DFT results

[DFT (PBEsol)] BaZn2Si2 (I4/mmm): elastic constant C33 = 124.8 GPa, elastic constant C44 = 66.82 GPa, Hill-averaged Poisson ratio = 0.205, polycrystalline P-wave velocity = 5.077 km/s, polycrystalline transverse sound velocity = 3.094 km/s, θD^el = 376.4 K